1. ordered Mg₀.₅Zn₀.₅ScAlO₄ [Imm2, #44]: PBEsol+U (remark: doubtful: it includes the strain energy of another functional's geometry) energy of mixing from MgZnAl4O8 and MgZnSc4O8 in the F-43m structure 45.99 meV/atom
2. MgZnScAl₃O₈ [R3m, #160]: DFT-PBE (remark: doubtful: it includes the strain energy of another functional's geometry) energy of mixing from MgZnAl4O8 and MgZnSc4O8 in the F-43m structure 33.55 meV/atom